MACE-MPA-0 (machine-learned potential) run on CaAl2TiO6 (space group P4/mmm) finished: volume = 9.8 A^3/atom